Task: estimate the HSE06 result for W on Ga's site in wurtzite GaN (space group P63mc) (charge +1, spin 1, about C3v symmetry, nucleus: Ga with 4 N at 1.93 to 1.99 Å, 3.16 Å from the atom with the most spin, mean of 3 alike) (remark: the isotropic part lacks core polarization).
Answer: smallest-magnitude principal value of the ⁶⁹Ga hyperfine tensor 61.2 MHz, gallium-69 hyperfine parameter along the principal axis of second-strongest coupling 61.8 MHz and ⁶⁹Ga principal hyperfine coupling constant (largest in magnitude) 69.8 MHz